Si in Fd-3m, Fe on Si's site at the 30° Shockley partial, Burgers vector 1/6⟨112⟩, line along ⟨110⟩, glide plane (111), core structure: glide set, with its core atoms paired along the line, one defect per 15.4 Å of line
functional: r2SCAN
remark: this method missed its lab check
binding energy to the dislocation (positive if they attract, Fermi level 0.14 eV above the valence band): 0.86 eV
binding energy to the dislocation (positive if they attract, Fermi level 0.73 eV above the valence band): 0.83 eV

cubic Rh (elemental rhodium) in Fm-3m, Mo_Rh at the 1/2⟨110⟩ edge dislocation, 1/2⟨110⟩(111) slip system, dislocation line along ⟨112⟩, one defect every 9.3 Å along the dislocation
functional: RPBE on PBEsol geometries
remark: the same calculation in r2SCAN missed its lab check in other metals
binding energy to the dislocation (positive if they attract): 0.20 eV

cubic Ir (iridium) in Fm-3m, H interstitial at the 60° 1/2⟨110⟩ dislocation, 1/2⟨110⟩(111) slip system, dislocation line along ⟨110⟩, one defect every 8.1 Å along the dislocation
functional: r²SCAN on PBEsol geometries
remark: this method missed its lab check in other metals
binding energy to the dislocation (positive if they attract): 0.63 eV

hexagonal SiC (carborundum) in P63mc, Cu dopant on the Si sublattice at the C core of the 30° Shockley partial on the basal plane, 4H polytype, Burgers vector 1/3⟨1-100⟩, line along ⟨11-20⟩, glide plane (0001), core structure: glide set, with its core atoms paired along the line, one defect per 12.3 Å of line
functional: HSE06 on r²SCAN geometries
remark: the same calculation in r2SCAN missed its lab check in Si
binding energy to the dislocation (positive if they attract, charge -1): 1.84 eV
binding energy to the dislocation (positive if they attract, charge 0): 1.73 eV